{"compound": "Pd4MnNi4", "space_group": "I4/mmm, tetragonal", "method": "SevenNet-0 (machine-learned potential)", "lowest zone-centre optic mode frequency (negative when imaginary) [cm-1]": 86.70}
{"compound": "BeMg2Te3", "space_group": "Cmc2_1, orthorhombic", "method": "DFT (PBEsol)", "lowest zone-centre optic mode frequency (negative when imaginary) [cm-1]": 42.41, "mean electronic dielectric constant ε∞": 6.309, "optical absorption threshold at 10 per micron [eV]": 3.270, "reflectivity at 589 nm [%]": 23.75, "real part of the complex refractive index at 589 nm": 2.901, "optical constant k at λ = 193 nm": 2.351}
{"compound": "NaAlS2", "space_group": "P-3m1, trigonal", "method": "DFT (LDA)", "lowest zone-centre optic mode frequency (negative when imaginary) [cm-1]": 139.4, "mean electronic dielectric constant ε∞": 5.415, "directionally averaged long-wavelength refractive index": 2.327, "birefringence (ne − no)": -0.236}
{"compound": "UWN4", "space_group": "P4/mmm, tetragonal", "system": "(001) in-plane biaxial strain of +0.5%", "method": "DFT (PBEsol)", "lowest zone-centre optic mode frequency (negative when imaginary) [cm-1]": -493.8}
{"compound": "thortveitite (Sc2Si2O7)", "space_group": "C2/m, monoclinic", "method": "DFT (PBEsol)", "lowest zone-centre optic mode frequency (negative when imaginary) [cm-1]": 140.3, "mean electronic dielectric constant ε∞": 3.596, "directionally averaged long-wavelength refractive index": 1.896, "experiment": "refractive index = 1.809 (thortveitite, single crystal, at 589 nm, greatest principal value)"}
{"compound": "CH6F6N3As", "space_group": "R-3m, rhombohedral", "system": "P = 6 GPa", "method": "rVV10", "lowest zone-centre optic mode frequency (negative when imaginary) [cm-1]": 93.12}
{"compound": "Y4AsC2Se", "space_group": "P2/m", "method": "PET-MAD-S 1.6 (machine-learned potential)", "lowest zone-centre optic mode frequency (negative when imaginary) [cm-1]": 109.5}
{"compound": "HfZrS2Te2", "system": "sheet, +1.5% uniaxial strain in its plane, at right angles to a shortest lattice vector, other dimensions held", "method": "DFT (PBEsol)", "lowest zone-centre optic mode frequency (negative when imaginary) [cm-1]": 60.43}
{"compound": "Sc3Ag3VSe8", "space_group": "R-3m", "method": "PET-OMat-S (machine-learned potential)", "lowest zone-centre optic mode frequency (negative when imaginary) [cm-1]": -25.57}
{"compound": "KLiTlAs", "space_group": "R3m, rhombohedral", "method": "PBEsol+D3(BJ)", "lowest zone-centre optic mode frequency (negative when imaginary) [cm-1]": 90.43}
{"compound": "ε-FeSi", "space_group": "P213", "system": "at 12 GPa", "method": "DFT (LDA)", "lowest zone-centre optic mode frequency (negative when imaginary) [cm-1]": 226.2}
{"compound": "PbMgSSe", "space_group": "P2/m", "method": "PET-OMAD-S (machine-learned potential)", "lowest zone-centre optic mode frequency (negative when imaginary) [cm-1]": -69.34}
{"compound": "Hg4SnSe5", "space_group": "R-3m, rhombohedral", "method": "MACE-MPA-0 (machine-learned potential)", "lowest zone-centre optic mode frequency (negative when imaginary) [cm-1]": -62.23}
{"compound": "RbB3S5", "space_group": "P1, triclinic", "method": "PET-OMat-S (machine-learned potential)", "lowest zone-centre optic mode frequency (negative when imaginary) [cm-1]": 51.65}
{"compound": "SrIn3", "space_group": "Pm-3m, cubic", "method": "PET-MAD-S 1.6 (machine-learned potential)", "lowest zone-centre optic mode frequency (negative when imaginary) [cm-1]": 47.54}
{"compound": "ordered Cs0.5K1.5S", "space_group": "P-4m2, tetragonal", "method": "DFT (r2SCAN)", "lowest zone-centre optic mode frequency (negative when imaginary) [cm-1]": 57.11}